Calculated properties

formula, case, functional, remark, (1+/1-) CTL below the CBM [eV]
F_O in a-InGaZnO₄ (cooling rate 270 K/ps), "O site, original bond lengths 1.89 Å (Ga) and 2.04, 2.04, 2.10 Å (Zn)", HSE06 (relaxed in HSE06), a learned potential made the glass; not checked against measurements; one site in one model; may include the glass's own relaxation; includes a lasting rearrangement of the glass, -0.64